Simulation summary

[r2SCAN] Al migration along the Σ5 (210)[001] symmetric tilt grain boundary in fcc Cu (remark: this method missed its lab check): relative energy of substitutional Al, referenced to the most stable Al state there = 0.00 eV, relative energy of the substitutional Al–vacancy pair on Cu sites, referenced to the most stable Al state there = 0.38 eV, energy of the Al interstitial/interstitialcy relative to the lowest-energy Al configuration there = 0.32 eV
[HSE06 ΔSCF on r2SCAN geometries] c-Si, O-Al pair (O(i)–Al(Si)), charge +1, atom: Si with 1 O at 1.81 Å and 3 Si at 2.33 to 2.48 Å, 1.8 Å from the defect (remark: such values missed their lab check; one k-point can split like atoms by about 0.3 eV; the frozen core may make Si's shifts 10 to 20% too large): EB(Si 2p) − EB(Si 2p, perfect crystal) = 1.68 eV
[PBE0-D3(BJ)//ωB97X-D3(BJ)] gaseous GeO2, name: germanium dioxide: IE_v = 11.80 eV
[HSE06 on r2SCAN+rVV10 geometries] free-standing ZrO2 slab (parent phase: polar orthorhombic Pca21, orientation: (110), cation layers: 8), polar axis c, in-plane lattice relaxed, with areas as cut, bare (remark: this method missed its lab check; the k-mesh can miss a band edge): mean bulk-based ionization potential (IP) of the top and bottom surfaces = 6.85 eV
[PBEsol ΔSCF on r2SCAN+rVV10 geometries] clean C54 TiSi2(001) surface, C atom (in CH3; bonded to 3 H, and to Si and Ti of the surface) of reacted GaMe3 (split into C2H6Ga (on Si and Ti) and CH3 (on Si and Ti)), coverage 0.64 per nm² (remark: not checked against measurements; the thin slab distorts; the surface is metastable, as it has a lower form; other products may be lower): C 1s core-electron binding energy shift (ΔCEBE) from C attached to 3 H and one Ga in gaseous Me3Ga, with the substrate's pre-adsorption work function φ added = -1.39 eV
[r2SCAN+rVV10] polar orthorhombic (Pca21) ZrO2 with Si on 6.25% of the cation sites, clamped to the polar phase's (001) plane at -2% biaxial strain, in its own lowest orientation, one quasi-random Zr30Si2O64 cell (remark: not checked against measurements): computed electronic band gap (counting any defect levels) = 4.31 eV
[rev-vdW-DF2] the reaction CHCHCHCHCHO* + O* → CHCHCCHCHO* + OH* on Ru(0001): length of the breaking C-H bond in the transition state = 1.54 Å, H···O distance in the TS geometry (bond making) = 1.31 Å, ν_imag of the transition state (magnitude, slab frozen) = 1646 cm-1, net Bader charge of the adsorbate at the transition state = -1.66 e, zero-point energy contribution to the forward activation barrier = -0.14 eV
[r2SCAN on HSE06 geometries] α-quartz SiO2, substitutional Sc impurity at the Si site, charge +1, spin 1, about C1 symmetry, nucleus: O with 1 Si at 1.67 Å and 1 Sc at 2.18 Å, 2.9 Å from the atom with the most spin (remark: a lower, rearranged state exists): nuclear quadrupole coupling constant of ¹⁷O = -11.9 MHz, N↑ − N↓ in the atom's Voronoi cell = 0.740 electrons
[CCSD(T)//PBE0-D3(BJ)] gas-phase reaction AlCl2(O2CH) → AlHCl2 + CO2 (remark: not checked against measurements): enthalpy of activation at 298 K (one step) = 193.6 kJ mol⁻¹
[r2SCAN+rVV10] free-standing Hf0.5Zr0.5O2 slab (parent phase: polar orthorhombic Pca21, orientation: (111), cation layers: 2), polar axis c, Hf and Zr in alternate planes, in-plane lattice relaxed, with areas as cut, bare, faces named by its polarization as cut (remark: not checked against measurements; the film left that phase as it relaxed, and what it became depends on the search; the k-mesh can miss a band edge): ionisation potential at the positive polar surface = 7.42 eV, IP (P⁻ surface) = 7.82 eV, E_vac − E_CBM at the positive polar face = 2.70 eV, EA (negative polar face) = 3.09 eV, computed electronic band gap (counting any surface states) = 4.73 eV
[HSE06] wurtzite-structure AlN containing 8.33 at.% indium and 8.33 at.% lutetium relative to total cations, stress-free, one quasi-random Al40In4Lu4N48 cell (remark: not checked against measurements): a-axis lattice constant = 3.192 Å, c-axis lattice parameter = 5.076 Å
[r2SCAN] amorphous In-Ga-Zn oxide (In:Ga:Zn = 2:1:2), O atom (bonded to 2 In and 1 Zn; 3.39 Å from the defect) at interstitial H (charge +1; as a hydroxyl; nearest metals In at 2.6 Å, In at 2.7 Å, Zn at 2.7 Å, Zn at 2.8 Å and Zn at 3.0 Å) (remark: not checked against measurements; a learned potential made the glass; without the cell's charged background, about 0.2 eV higher per unit of positive charge; with the core hole its sign may differ): O 1s BE shift (initial state only) vs. mean O BE of the defect-free film = -0.42 eV, initial-state O 1s core-level binding energy shift relative to the same atom in the defect-free structure = -0.04 eV
[r2SCAN on HSE06 geometries] 2H-AlN, vacancy-C pair (V(Al)–C(N)), charge -1, spin 1/2, about Cs symmetry (remark: this charge is never the stable one): combined contribution of all aluminum atoms to the net spin magnetisation = 0.00 electrons, combined contribution of all carbon atoms to the net spin magnetisation = -0.01 electrons, combined contribution of all nitrogen atoms to the net spin magnetisation = 1.01 electrons
[r2SCAN] monoclinic HfO2 in P21/c, no. 14, substitutional W impurity at the Hf site, in its lowest form at each charge (remark: the supercell may bias an open shell's anisotropy; not checked against measurements): lowest principal value of the defect elastic dipole, q = +1, Fermi energy at the valence-band maximum (expansion positive) = -9.6 eV, intermediate principal value of the elastic dipole tensor (positive = expansive) for charge state +1, Fermi level at the VBM = -4.4 eV, most positive principal value of the elastic dipole tensor for charge state +1, Fermi level pinned at the VBM (positive for an expansive defect) = -3.1 eV
[r2SCAN] H_i in amorphous InGaZnO4, charge -1, as a hydroxyl whose O is bonded to Ga at 1.84 Å, Zn at 2.00 Å, with the next O 1.66 Å from H (remark: a learned potential made the glass; this method's wavenumbers just missed their lab check): harmonic wavenumber of the O–H stretching mode = 3135 cm-1, bond length d(O-H) = 0.995 Å, net Bader charge of H = 0.64 e
[transition-state theory on optB88-vdW//r2SCAN+rVV10] amorphous Si3N4 with 4.3 NH2 and 4.3 NH per nm², reaction N-H* + Ru(tmm)(CO)3 → N-Ru(CO)3(tmm·H)* (Ru(tmm)(CO)3 = tricarbonyl(trimethylenemethane)ruthenium) at a full inhibitor layer of benzenethiol (bound by PhSH + NH2* → C6H5S* + NH3; 3.4 per nm²), less one molecule per cell,, 1.16 nm² cell, gas at 10 Pa (remark: not checked against measurements; its edge-sharing tetrahedra may be unusually reactive; one patch of a glass that a learned potential made; the product can fall back, so it assumes a further step that takes 1 s; the slab has a lower form; with estimated vibrations): log10(r_net / s⁻¹) per site at 150 °C, competing reactions neglected = -13.0, log10(r_net / s⁻¹) per site at 250 °C, competing reactions neglected = -13.1, log10(r_net / s⁻¹) per site at 350 °C, competing reactions neglected = -13.2